DFT results

Task: estimate the DFT (r2SCAN) result for the (100) surface plane of BrTe$_2$ThTl [P2$_1$/m, No. 11] (film thickness 9.1 Å).
Answer: ionization potential 6.08 eV